Computed values

1. RhO2, 2D slab, +1% biaxial strain in its plane: DFT (PBEsol) mean nearest-neighbor separation 1.991 angstrom, thickness between the outermost atoms 1.800 angstrom, distance from oxygen to the closest atom in its first coordination shell 1.991 angstrom, longest O bond length in the first coordination shell 1.991 angstrom
2. TeMoO6, sheet, on the lattice of WMoO6: DFT (PBEsol) mean nearest-neighbor separation 1.821 angstrom, thickness between the outermost atoms 6.423 angstrom, mean distance between the tellurium site and the 5 closest atoms 1.933 angstrom
3. tetragonal CrNbO4 (I-4m2, tetragonal), +3% biaxial strain in the (001) plane, other dimensions held: DFT (r2SCAN) mean nearest-neighbor separation 1.988 angstrom, distance from chromium to the closest atom in its first coordination shell 2.013 angstrom, longest Cr bond length in the first coordination shell 2.048 angstrom
4. Al3P2As (P3m1), -3.6% biaxial strain in the (0001) plane, other dimensions held: DFT (PBEsol) mean nearest-neighbor separation 2.331 angstrom, distance from arsenic to the closest atom in its first coordination shell 2.366 angstrom, longest As bond length in the first coordination shell 2.409 angstrom